Calculated properties

Calculations on thermal ALD of Cu on Cu(111) from Cu(P(CH3)3)(acac), then AlH3(N(CH3)3) (doses: 10 Pa for 2 s then 100 Pa for 10 s, with 5 s purges, acac: acetylacetonate) with a mean-field microkinetic model on rev-vdW-DF2 (worse than guessing on published processes) (remark: this model missed its lab check; the model has no sink for the precursor's carbon, so any that stays limits growth; unlimited, CVD-like growth from an endless supply of gas, off the film's composition, with solid Al2O3 favoured; the co-reactant alone keeps depositing its own metal) yield a net GPC (Cu, 100 °C) of 28000 atoms/nm², a net GPC (Cu, 200 °C) of 73000 atoms/nm², a net GPC (Cu, 300 °C) of 510 atoms/nm² and a net GPC (Cu, 400 °C) of 30 atoms/nm².